DFT (r2SCAN) gives Sc2Pb in P63/mmc a ΔHf of -0.5 eV/atom.
HSE06+D3 gives SO3I2Cl in P-1 a ΔHf of -0.6 eV/atom.
DFT-PBE gives Heusler Ni2ZrIn in Fm-3m a ΔHf of -0.4 eV/atom.
DFT (r2SCAN) gives MgReH9 in P-6 a ΔHf of -0.1 eV/atom.
DFT-PBE predicts that HfFe2Si2 in Pbcm has a ΔHf of -0.7 eV/atom.
DFT (r2SCAN) gives Fe2HfGe in Fm-3m a ΔHf of -0.1 eV/atom.
DFT-PBE predicts that Mg2TeS in Pbam has a ΔHf of -1.1 eV/atom.
hybrid DFT (HSE06) predicts that double perovskite Cs2NaScBr6 in Fm-3m has a ΔHf of -1.9 eV/atom.